Computed values

| formula | space group | method | remark | ΔE<sub>f</sub> [eV per atom] |
|---|---|---|---|---|
| Bi2GeO5 | Cmc21 | r2SCAN meta-GGA | - | -1.56 |
| Fe1 Li1 Mg1 O3 | Imm2 | DFT (PBEsol) | doubtful: it relaxed to a cell whose proportions differ from the given one's by over 8% | -2.00 |